FeCo3 in P4/mmm, Pt substituting for Co (next to 12 Co), 1 in 24 by DFT (PBEsol) -> density of states within about 0.4 eV of the Fermi level 1.196 states/eV per atom, spin polarisation near the Fermi level -39.93 %, net spin moment of the cell 56.74 μB, largest spin moment on one atom 2.492 μB
orthorhombic ordered Sn0.5Ge0.5Se in #26, freestanding sheet, 5 layers by DFT (PBE) (remark: doubtful) -> work function 4.83 eV